Computed values

Formula, System, Method, Remark, Vacuum level offset ΔE_vac (positive polar face minus negative polar face) [eV]
unsupported (111) nanosheet comprising 4 cationic layers of orthorhombic Pca21-HfO2, "polar axis [001], coverage of 4 H2O per 45 Å² on each face, with 1 H⁺ per 45 Å² shifted from the positive face to the negative face", PBEsol on r2SCAN+rVV10 geometries, not checked against measurements; some molecules are loosely bound and turn easily; sensitive to the arrangement of H, 0.89